Calculated properties

According to r²SCAN+rVV10, Be4 Mg3 Te7 (P2$_{1}$, no. 4) has a shear modulus of 24 GPa and a Young's modulus of 62 GPa.
At the r2SCAN meta-GGA level, Be1 Pt4 Zn3 (P4/mmm, no. 123) shows a bulk modulus of 205 GPa.
According to HSE06+D3, N71 Sb1 W4 (P1, no. 1) has a volume of 14.8 Å³/atom.
Experiment gives NiTeSe (kitkaite, P-3m1) a density of 7.22 g/cm³ (calculated from X-ray cell). At the r²SCAN+rVV10 level, NiTeSe (P3m1) shows a density of 7.29 g/cm³, an energy above competing phases of 7 meV/atom, a cohesive energy of 3.66 eV/atom and a states at Fermi level of 0.41 per eV per atom.
At the HSE06 hybrid DFT level, Al8 F48 In1 K8 Na7 Rb8 (Fm-3m, no. 225) shows a calculated least direct gap of 5.56 eV and a calculated band gap with spin-orbit coupling of 5.53 eV.
At the r²SCAN+rVV10 level, Al1 Cu1 Mg3 Te5 (P2$_{1}$, no. 4) shows a formation energy of -0.75 eV/atom.
At the r2SCAN meta-GGA level, K1 Li2 O12 Si4 V1 (C2, no. 5) shows a volume of 11.6 Å³/atom.
According to r2SCAN meta-GGA, Cs4 O4 Ti1 (I-4, no. 82) has a density of 4.57 g/cm³, an energy above competing phases of 43 meV/atom and a cohesive energy of 4.26 eV/atom.
Experiment gives MgS (Fm-3m) a density of 2.68 g/cm³ (pycnometry). At the HSEsol level, rock-salt MgS shows a calculated least direct gap of 4.92 eV, a density of 2.71 g/cm³ and an energy above competing phases of -808 meV/atom.
At the r2SCAN meta-GGA level, a Ga2 Ge2 S5(101) slab (Pna2$_{1}$, no. 33) (remark: may be polar) shows a surface energy of 0.48 J/m2.
At the HSE06 with spin-orbit coupling where it matters level, ZnAl2SiN4 (Pc) shows an electron effective mass of 0.34 m_e.
At the r2SCAN meta-GGA level, Ba2PdGa (P21/m) shows a bulk modulus of 27 GPa.
At the r2SCAN meta-GGA level, HfGe7O16 (P2) shows a volume of 15.7 Å³/atom.
At the r2SCAN meta-GGA level, an In2 O11 Ta4(10-14) slab (R-3c, no. 167) shows an ionization potential of 5.11 eV.
According to r2SCAN meta-GGA, Cs2InIrTe2Se2 (R-3m) has a density of 6.63 g/cm³, an energy above competing phases of 118 meV/atom and a cohesive energy of 3.38 eV/atom.
At the DFT (PBEsol) level, N4 Pr2 Ta1 Tb1 (C2/c, no. 15) shows a formation energy of -1.47 eV/atom.